DFT results

Task: estimate the PET-MAD-S 1.6 (machine-learned potential) result for RuOs3Te4Se4 [C2/m, no. 12].
Answer: transverse speed of sound in a polycrystal 2.871 km/s and elastic Debye temperature 341.2 K